Simulation summary

With rev-vdW-DF2, we obtain for Mo(N(CH3)2)2(NH2) adsorbed on Mo/N-terminated β-Mo2N(001) (remark: this method missed its lab check) a formation energy relative to Mo(s), CH₄(g), NH₃(g) and H₂(g) of 1.25 eV.

Calculations on a Zn atom (neighbours O at 1.91, 1.92 and 1.95 Å; H at 1.66 Å; nearest metal Zn at 2.81 Å; 1.66 Å from the defect) at an O vacancy holding two H (charge 0; as two H on metals; the missing O was bonded to 2 Ga and 1 Zn; nearest metals Ga at 1.8 Å, Zn at 2.0 Å, Zn at 2.5 Å, Zn at 2.6 Å and Zn at 3.5 Å) in amorphous gallium zinc oxide with an atomic Ga:Zn ratio of 1:2 with r2SCAN meta-GGA (remark: such values missed their lab check; a learned potential made the glass; includes a lasting rearrangement of the glass) yield a nuclear quadrupole coupling constant C_Q of ⁶⁷Zn of 13.6 MHz and a η_Q of 0.40.

With PBEsol ΔSCF on r²SCAN+rVV10 geometries, we obtain for a Cl atom (in ClMoO2; bonded to Mo) of the adsorbed product of the step O-H* + MoO2Cl2 → O-MoO2Cl* + HCl on TiN(111) with a complete O monolayer at the would-be N positions and 1/3 ML of H bound to O (at a coverage of 1.08/nm²) (remark: not checked against measurements; an idealized termination; the product may have lower forms) a ΔBE(Cl 2p3/2) vs. Cl bonded to Mo in MoO₂Cl₂(g) (adsorbate-free surface work function Φ added) of -3.93 eV.

Calculations on AlCl₃/a-SiO₂ with 4.1 surface OH groups per nm² (adsorbed as the whole molecule, 0.69 per square nanometre) with RPA@PBEsol//r²SCAN+rVV10 (remark: not checked against measurements; one small patch, and a learned potential made the glass; counts from the monomer, though the vapour can be largely dimers; the surface is metastable, as it has a lower form) yield an energy of adsorption, negative when adsorption is favorable of -1.62 eV.

Calculations on the etch step *MoI2 + *I → MoI3(g) (the Mo is an adatom, and takes I from the terrace) on Mo(110) with its terrace covered by 0.9 I per nm² (1.12 nm^2 surface supercell) with r²SCAN+rVV10 (remark: the open-shell product is less sure) yield a zero-point contribution to ΔE_rxn to the separated products of -0.03 eV.

Calculations on the reaction O-H* + O-SiH2(NEt2)* → (O)2SiH2* + HNEt2 (later ligand exchange; following O-H* + SiH2(NEt2)2 → O-SiH2(NEt2)* + HNEt2; the grafted Si is bonded to one O of the surface) on amorphous InGaZnO4 with 6.9 OH per nm² (1.16 nm² cell) with r²SCAN+rVV10 (remark: one patch of a glass that a learned potential made) yield a R(H-N) in the transition-state geometry, new bond of 1.04 Å, a R(Si-O) in the transition-state geometry, new bond of 2.04 Å, a transition-state interatomic distance of the O–H bond broken in the reaction of 1.84 Å, a transition-state interatomic distance of the Si–N bond broken in the reaction of 1.98 Å and a lower limit of the transition-state imaginary frequency of 68 1/cm.

With harmonic transition-state theory on rev-vdW-DF2, we obtain for the reaction (CH3)3CN* → CH3C(CH2)(CH3)N* + H* on Mo/Si-terminated tetragonal MoSi2(110) (remark: this method missed its lab check on barriers) a base-10 logarithm of the forward reaction rate constant in s⁻¹ at 200 °C of 1.9, a base-10 logarithm of the forward reaction rate constant in s⁻¹ at 300 °C of 3.7, a base-10 logarithm of the forward reaction rate constant in s⁻¹ at 400 °C of 5.0 and a log10 of the reverse rate constant in s⁻¹ at 300 °C, per site at unit coverages of 7.0.

Calculations on a vacancy on the N sublattice in gallium nitride (GaN) (charge +2, spin 1/2, about C3v symmetry, nucleus: Ga with 4 N at 1.94 to 1.95 Å, 3.25 Å from the atom with the most spin) with DD-PBE0 on HSE06 geometries (remark: this charge is never the stable one; rough, as it's sensitive to the k-mesh; the isotropic part lacks core polarization) yield a ⁶⁹Ga isotropic hyperfine coupling of 24.6 MHz and a dipolar hyperfine coupling T(⁶⁹Ga) (A∥ = A_iso + 2T) of 0.87 MHz.